Simulation summary

SevenNet-l3i5 (machine-learned potential) predicts that Vac_N^0 (next to 4 Mo and 2 Ti) in Mo2Ti2N3 (No. 139) (35-atom cell, chemical potentials of the pure elements) has a ΔEf of 1.41 eV.

TPSS gives a neutral Ge vacancy (site 9 of 9) in Sn6Ge9Si (Cm) (32-atom cell, from the pure elements) (remark: doubtful: it includes the strain energy of another functional's geometry) a ΔEf of 1.05 eV.

DFT-PBEsol gives Ga_Cu^0 in Ga2CuInO4 (No. 12) (32-atom cell, chemical potentials of the pure elements) a ΔEf of -0.83 eV.

DFT (LDA) predicts that Vac_Pb^0 (site 3 of 5) in Pb8Se3Te5 (No. 10) (32-atom cell, chemical potentials of the pure elements) (remark: doubtful: it includes the strain energy of another functional's geometry) has a ΔEf of 2.32 eV.